Computed values

Calculations on a freestanding (111)-oriented ZrO2 thin film 6 cation layers thick, cut from the ferroelectric orthorhombic Pca2_1 phase (polar axis c, with 1 × (OH⁻ added on the positive face and H⁺ added on the negative face), doped with 1 Ge for Zr per 46 Å² cell, dopants in the outermost cation layer at the polarization's positive face) with PBEsol on r²SCAN+rVV10 geometries (remark: not checked against measurements) yield a Ge doping energy ΔE with uptake of GeO2 (rutile) and release of ZrO2 (monoclinic) of 0.373 eV per Ge.